diamond C(111):H surface (one H per top-layer C), band of the symmetric N-C stretch of CH3 bonded to N (mixed with the motion of the slab's own bonds; 4 modes per cell) at the reacting site after the step C-H* + Hf(NMe2)4 → C-Hf(NMe2)3* + HNMe2, 0.9 nm² per periodic cell by r²SCAN+rVV10 (remark: the product may have lower forms; less sure, as it couples to atoms that were held) => harmonic wavenumber of the lowest mode in the band 963 cm⁻¹, position of the band's highest-lying mode in the harmonic approximation 988 cm⁻¹, harmonic frequency (E ⊥ surface) 988 cm⁻¹, harmonic frequency for in-plane polarization 965 cm⁻¹
hexagonal lanthana in P3̄m1, trigonal, Mn substitutional on La, charge +1, spin 3/2, about Cs symmetry, nucleus: La with 7 O at 2.32 to 2.71 Å, 3.36 Å from the atom with the most spin, mean of 3 alike by PBEsol on HSE06 geometries (remark: this charge is never the stable one) => spin-up minus spin-down electron count in the atom's Voronoi cell 0.008 electrons
amorphous Ga-Zn oxide (Ga:Zn = 1:1), Zn atom (neighbours O at 1.94, 2.02, 2.18 and 2.22 Å; nearest metal Zn at 2.78 Å; 3.61 Å from the defect) at an O vacancy holding one H (charge 0; as H on metal; the missing O was bonded to 1 Ga and 3 Zn; nearest metals Zn at 1.7 Å, Zn at 2.0 Å, Ga at 2.2 Å, Zn at 2.7 Å and Zn at 3.0 Å) by HSE06 on r²SCAN geometries (remark: not checked against measurements; a learned potential made the glass; it may ionize in a larger cell; the isotropic part lacks core polarization; this form is never the stable one in HSE06) => ⁶⁷Zn Fermi contact coupling constant 326 MHz, zinc-67 principal hyperfine parameter A of smallest magnitude 316 MHz, principal ⁶⁷Zn hyperfine coupling constant of intermediate magnitude 320 MHz, largest-magnitude principal component of the zinc-67 hyperfine interaction 342 MHz
adsorbate-free AlN(112̄0), reaction Mg(C5H5)2(g) → MgC5H5* + C5H5* (dissociative adsorption; MgC5H5 goes to the N atom and C5H5 to the Al atom) at two top atoms that face each other across a trough (bare Al and bare N), in-plane supercell area 1.07 nm² by RPBE//r²SCAN+rVV10 (remark: not checked against measurements; crowded by its periodic images) => reactant adsorption energy (negative if bound) -0.22 eV
bare Au(111), ordered monolayer of the carboxylic acid C7H5F9O2 (R-COOH → RCOO* + ½ H2, R = 1H,1H,2H,2H-perfluorohexyl), 2.75 molecules per nm², 1 per cell by rev-vdW-DF2 (remark: without the herringbone reconstruction) => no. of gauche bonds in tails 0 per cell, number of adsorbate–surface bonds averaged over the molecules 2 per molecule, average O–Au bond length (molecule–surface) 2.24 angstrom
gaseous AlH(SiH3), name: hydrido(silyl)aluminium by binary-encounter-Bethe (BEB) theory on G0W0 levels//ωB97X-D3(BJ) (remark: this method missed its lab check) => maximum of the total ionization cross section σ_ion(E) for electron collisions 9.43 Å²
the gas-phase reaction Hf(CH3O)(MeCp)2(CH3) + HOSiH2OSiH2OH → Hf(OSiH2OSiH2OH)(CH3O)(MeCp)2 + CH4, path: direct proton transfer from the second OH; second reactant: a molecular model of a pair of neighbouring silanols; surface modeled: silica by transition-state theory with Eckart tunneling on PBE0-D3(BJ)//ωB97X-D3(BJ) (remark: not checked against measurements; overstated, as the saddle lies below the reactants) => base-10 logarithm of the limiting high-pressure rate constant k∞ in cm³ molecule⁻¹ s⁻¹ at 100 °C -18.9, base-10 logarithm of the limiting high-pressure rate constant k∞ in cm³ molecule⁻¹ s⁻¹ at 200 °C -18.8, base-10 logarithm of the limiting high-pressure rate constant k∞ in cm³ molecule⁻¹ s⁻¹ at 300 °C -18.7, base-10 logarithm of the limiting high-pressure rate constant k∞ in cm³ molecule⁻¹ s⁻¹ at 400 °C -18.6
O vacancy next to 2 substitutional N on 2 neighboring O sites, near the interface of amorphous Al₂O₃ on amorphous InGaZnO₄, depth in a-Al₂O₃ = 0.4 Å, relative to interface 2 by TASK (remark: one site in one model; involves a charge at which two N have bonded as N2 or its anion; includes a wider rearrangement of the stack; an unsure charge correction; the same calculation in HSE06 missed its lab check) => E(+6/+5) − EV, with EV of amorphous InGaZnO₄ 1.25 eV, E(+5/+3) − EV, with EV of amorphous InGaZnO₄ 1.36 eV
rutile (titania), Pt substitutional on Ti, charge -1, spin 1/2, about D2h symmetry, nucleus: Ti with 6 O at 1.91 to 2.01 Å, 2.95 Å from the atom with the most spin, mean of 2 alike by HSE06 (remark: hardly checked against measurements for such a metal; much of the isotropic part may be the PAW potential's error; the orbital term is left out, and may be large) => ⁴⁷Ti isotropic hyperfine coupling constant 1.24 MHz
Si in Fd-3m, Ni on Si's site at the 90° Shockley partial, Burgers vector 1/6⟨112⟩, line along ⟨110⟩, glide plane (111), core structure: glide set, with the single-period reconstruction, one defect per 15.4 Å of line by HSE06 on r²SCAN geometries (remark: the same calculation in r2SCAN missed its lab check; the clean core has a lower form, which was corrected for) => binding energy to the dislocation (positive = attractive) for a mid-gap Fermi level, charge state 0 at the core and -1 in the bulk 1.81 eV, dislocation binding energy of the defect with charge 0, positive if attractive 1.81 eV, dislocation binding energy of the defect with charge -1, positive if attractive 1.66 eV
rutile germania in P4₂/mnm, tetragonal, Ga substitutional on Ge adjacent to a Ga substitutional on Ge, charge 0, spin 1, about Cs symmetry, nucleus: Ga with 6 O at 1.89 to 2.06 Å, part of the defect, 2.06 Å from the atom with the most spin by PBEsol on HSE06 geometries (remark: not a gapped ground state in this method; the isotropic part lacks core polarization) => Fermi contact term for ⁶⁹Ga -20.3 MHz, axial hyperfine coupling constant b of ⁶⁹Ga (with A∥ = a + 2b) 0.19 MHz
normal Ge–Ge bond in the vicinity of the Ge(001)-GeO₂ interface (model no. 2), 0.0 Å into the Ge from interface 1, total charge 0, reaction: Ge-Ge + HF → Ge-F + H-Ge by HSE06 (remark: one path at one site in one model; may include a change elsewhere in the stack; the products have a lower arrangement; not checked against measurements) => reverse energy barrier 1.19 eV, total-energy change from initial to final state 0.76 eV